First-principles data

An O atom (in Br2HOSn; bonded to H and Sn, and to Ga of the surface) of the adsorbed product of the step O-SnBr3* + H2O → O-SnBr2(OH)* + HBr (earlier: SnBr4 binds at O-H and loses Br as HBr) on OH-terminated amorphous InGaZnO₄ (6.9 OH nm⁻²) (0.86 nm⁻² coverage) was studied in PBEsol ΔSCF on r2SCAN+rVV10 geometries (remark: its lab check passed, but had no case like this; one small patch, and a learned potential made the glass; the surface is metastable, as it has a lower form; the product may have lower forms), where its O 1s core ionization energy (relative to the vacuum level of the surface with no adsorbate, calibrated using one experimental peak) equals 536.92 eV and its oxygen 1s core-electron binding energy shift (ΔCEBE) from the same level in the substrate equals 2.28 eV.

Within PBEsol ΔSCF on r2SCAN+rVV10 geometries, a surface O atom (bonded to H and Si, and to Mg of the adsorbate; 0.4 Å below the adsorbate-free surface's top heavy atom; one of 2 alike) beside intact adsorbed MgCp2 on amorphous SiO2 with 4.1 OH per nm² (coverage 0.69 per nm²) (remark: its lab check passed, but had no case like this; one small patch, and a learned potential made the glass; the surface is metastable, as it has a lower form; partly dissociated, with a bond stretched by over 18%) is found to have an O 1s core ionization energy (relative to the vacuum level of the surface with no adsorbate, calibrated using one experimental peak) of 538.31 eV and an oxygen 1s core-electron binding energy shift (ΔCEBE) from the same level in the substrate of 0.15 eV.

A surface O atom (bonded to H and Zr, and to Hf of the adsorbate; 0.2 Å above the adsorbate-free surface's top heavy atom) beside intact adsorbed Hf(NMe2)4 on hydroxylated (1̄11) face of monoclinic-phase ZrO₂ bearing 4.5 bridging OH groups per square nanometer (0.75 nm⁻² coverage) was studied in r2SCAN ΔSCF on r2SCAN+rVV10 geometries (remark: its lab check passed, but had no case like this; a bond of the surface opens), where its O 1s core ionization energy (relative to the vacuum level of the surface with no adsorbate, calibrated using one experimental peak) equals 536.35 eV, its oxygen 1s core-electron binding energy shift (ΔCEBE) from the same level in the substrate equals 1.69 eV, its O 1s CLS in the initial-state approximation, relative to the substrate peak equals 0.74 eV and its final-state (screening) contribution to the O 1s binding energy shift from the substrate line equals 0.95 eV.

A surface O atom (bonded to O and 3 Hf; 2.4 Å below the adsorbate-free surface's top heavy atom; one of 2 alike) beside reacted F2 (split into 2 × F (on Hf)) on hydroxylated monoclinic HfO2(-111), with 2.3 terminal OH, 2.3 bridging OH and 2.3 H2O per nm² (coverage 0.76 per nm²) was studied in r2SCAN ΔSCF on r2SCAN+rVV10 geometries (remark: its lab check passed, but had no case like this; other products may be lower; less sure, as electrons probably drifted into a level that the hole pulls down), where its O 1s core ionization energy (relative to the vacuum level of the surface with no adsorbate, calibrated using one experimental peak) equals 536.94 eV, its oxygen 1s core-electron binding energy shift (ΔCEBE) from the same level in the substrate equals 2.20 eV and its final-state (screening) contribution to the O 1s binding energy shift from the substrate line equals 0.05 eV.

A surface O atom (bonded to 3 Zn, and to Ti of the adsorbate; level with the adsorbate-free surface's top heavy atom; one of 2 alike) beside the adsorbed product of the step Ti(OiPr)4 → Ti(OiPr)3* + OiPr* on pristine wurtzite ZnO(101̄0) (0.75 nm⁻² coverage) was studied in HSE06 ΔSCF on r2SCAN+rVV10 geometries (remark: its lab check passed, but had no case like this; the product may have lower forms), where its O 1s core ionization energy (relative to the vacuum level of the surface with no adsorbate, calibrated using one experimental peak) equals 535.55 eV and its oxygen 1s core-electron binding energy shift (ΔCEBE) from the same level in the substrate equals 0.18 eV.

An O atom (bonded to C, and to 2 Mo of the surface) of intact adsorbed HCHO on pristine molybdenum (110) substrate (0.89 nm⁻² coverage) was studied in r2SCAN ΔSCF on r2SCAN+rVV10 geometries, where its O 1s binding energy (referenced to the Fermi level, calibrated to one measured line) equals 531.21 eV.

Within r2SCAN ΔSCF on r2SCAN+rVV10 geometries, a surface O atom (bonded to 3 Al, and to S of the adsorbate; 0.1 Å below the adsorbate-free surface's top heavy atom) beside reacted SF4 (split into F3S (on O) and F (on Al)) on bare, unpassivated (0001) surface of the α polymorph of Al₂O₃ (0.73 nm⁻² coverage) (remark: its lab check passed, but had no case like this; other products may be lower) is found to have an O 1s core ionization energy (relative to the vacuum level of the surface with no adsorbate, calibrated using one experimental peak) of 535.83 eV, an oxygen 1s core-electron binding energy shift (ΔCEBE) from the same level in the substrate of 0.49 eV, an O 1s CLS in the initial-state approximation, relative to the substrate peak of 0.66 eV and a final-state (screening) contribution to the O 1s binding energy shift from the substrate line of -0.17 eV.

Within RPBE ΔSCF on r2SCAN+rVV10 geometries, an O atom (in C4O4W; bonded to C, and to 3 Ta of the surface; one of 3 alike) of the adsorbed product of the step W(CO)5* → W(CO)4* + CO* (earlier: W(CO)6 dissociates at its bond to CO) on pristine tantalum (110) substrate (0.81 nm⁻² coverage) (remark: its lab check passed, but had no case like this; the product may have lower forms) is found to have an O 1s binding energy (referenced to the Fermi level, calibrated to one measured line) of 532.10 eV.

An O atom (in C4H11O3Ti; bonded to C and Ti) of the adsorbed product of the step O-Ti(OEt)3* + H2O → O-Ti(OH)(OEt)2* + EtOH (earlier: Ti(OEt)4 monomer binds at O-H and loses OEt as EtOH) on anatase TiO₂(001) hydroxylated to 4.7 terminal OH groups/nm² (0.78 nm⁻² coverage) was studied in HSE06 ΔSCF on r2SCAN+rVV10 geometries (remark: its lab check passed, but had no case like this; the real surface's full reconstruction is left out; the product may have lower forms), where its O 1s core ionization energy (relative to the vacuum level of the surface with no adsorbate, calibrated using one experimental peak) equals 536.47 eV and its oxygen 1s core-electron binding energy shift (ΔCEBE) from the same level in the substrate equals 0.71 eV.

An O atom (bonded to C; one of 3 alike) of intact adsorbed W(CO)6 on bare Co(0001) (coverage 1.19 per nm²) was studied in r2SCAN ΔSCF on r2SCAN+rVV10 geometries (remark: its lab check passed, but had no case like this; at best metastable, as a reacted form is lower; a charge-transfer final state, so the main line may lie higher), where its O 1s binding energy (referenced to the Fermi level, calibrated to one measured line) equals 532.31 eV.

A surface O atom (bonded to H and Al, and to Mo of the adsorbate; donating an H bond to O; 0.1 Å above the adsorbate-free surface's top heavy atom) beside intact adsorbed MoO2Cl2 on OH/H₂O-terminated AlN(0001) (3:1, one adsorbate on each top Al atom) (1.00 nm⁻² coverage) was studied in PBEsol ΔSCF on r2SCAN+rVV10 geometries (remark: its lab check passed, but had no case like this; the slab has an unscreened polarization field; the surface is metastable, as it has a lower form; the slab's own field lowers the top's lines by roughly 0.55 eV against the substrate's), where its O 1s core ionization energy (relative to the vacuum level of the surface with no adsorbate, calibrated using one experimental peak) equals 536.38 eV.

An O atom (bonded to H and C, and to Si of the surface) of intact adsorbed MeOH on adsorbate-free Si(111) (2×2) surface with adatoms and rest atoms (0.65 nm⁻² coverage) was studied in HSE06 ΔSCF on r2SCAN+rVV10 geometries (remark: the real surface's full reconstruction is left out; less sure, as electrons probably drifted into a level that the hole pulls down), where its O 1s core ionization energy (relative to the vacuum level of the surface with no adsorbate, calibrated using one experimental peak) equals 539.90 eV.